isolated Al adatom on strained Ag(111) (in-plane εxx = εyy = −1.5%); transition-state theory on RPBE with r2SCAN+rVV10's prefactor (remark: not checked against measurements; only a scale, as the barrier is under 3 kT); hopping rate per path in the easiest direction at 25 °C: 3.8e+11 s⁻¹; hopping rate per path in the easiest direction at 100 °C: 5.5e+11 s⁻¹; hopping rate per path in the easiest direction at 250 °C: 8.5e+11 s⁻¹; hopping rate per path in the easiest direction at 400 °C: 1.1e+12 s⁻¹
isolated Pt adatom on strained Ti(0001) (in-plane εxx = εyy = −3%); transition-state theory on PBEsol (remark: not checked against measurements; probably depends on the cell's size; the program warned about an electronic state; the clean slab's structure differs between functionals); hopping rate per path in the easiest direction at 25 °C: 5.2e+07 s⁻¹; hopping rate per path in the easiest direction at 100 °C: 4.3e+08 s⁻¹; hopping rate per path in the easiest direction at 250 °C: 4.8e+09 s⁻¹; hopping rate per path in the easiest direction at 400 °C: 1.8e+10 s⁻¹
Sb adatom on Re(0001); transition-state theory on PBEsol with r2SCAN+rVV10's prefactor (remark: the same calculation in r2SCAN+rVV10 missed its lab check on barriers; only a scale, as the barrier is under 3 kT); hopping rate per path in the easiest direction at 250 °C: 9.7e+10 s⁻¹; hopping rate per path in the easiest direction at 400 °C: 1.7e+11 s⁻¹
a single Al adatom on bare rutile TiO2(110); transition-state theory on PBEsol with r2SCAN+rVV10's prefactor (remark: the same calculation in r2SCAN+rVV10 missed its lab check on barriers; the adatom is metastable, as it's lower once it enters or rearranges the surface; depends on the slab's thickness); hopping rate per path in the easiest direction at 25 °C: 240 s⁻¹; hopping rate per path in the easiest direction at 100 °C: 51000 s⁻¹; hopping rate per path in the easiest direction at 250 °C: 2.4e+07 s⁻¹; hopping rate per path in the easiest direction at 400 °C: 7.1e+08 s⁻¹